Task: estimate the PBEsol on HSE06 geometries result for Ni substituting for B (Ni_B) in c-BN (charge +1, spin 1, about Cs symmetry, nucleus: Ni with 4 N at 1.77 Å, part of the defect and with the most spin) (remark: transition-metal guests' couplings missed their lab check; much of the isotropic part may be the PAW potential's error; the orbital term is left out, and may be large).
Answer: Fermi contact term for ⁶¹Ni 29.3 MHz

Task: estimate the r²SCAN on HSE06 geometries result for Ni substituting for Al (Ni_Al) in α-Al₂O₃ (charge -2, spin 1/2, about C1 symmetry, nucleus: Ni with 4 O at 1.97 to 2.24 Å, part of the defect and with the most spin) (remark: transition-metal guests' couplings missed their lab check; much of the isotropic part may be the PAW potential's error; the orbital term is left out, and may be large).
Answer: Fermi contact term for ⁶¹Ni 69.4 MHz

Task: estimate the HSE06 hybrid DFT result for Ni on Ti's site in tetragonal SrTiO3 (I4/mcm) (charge -1, spin 1/2, about C1 symmetry, nucleus: Ni with 6 O at 1.90 to 2.06 Å, part of the defect and with the most spin) (remark: transition-metal guests' couplings missed their lab check; much of the isotropic part may be the PAW potential's error; some of the distortion may be the host's own; the orbital term is left out, and may be large).
Answer: Fermi contact term for ⁶¹Ni 50.4 MHz

Q: What does r²SCAN on HSE06 geometries give for Ni on Ti's site in anatase TiO2 (I41/amd) (charge -2, spin 1, about D2d symmetry, nucleus: Ni with 6 O at 2.01 to 2.09 Å, part of the defect and with the most spin) (remark: transition-metal guests' couplings missed their lab check; much of the isotropic part may be the PAW potential's error; the orbital term is left out, and may be large)?
A: The Fermi contact term for ⁶¹Ni is 61.0 MHz.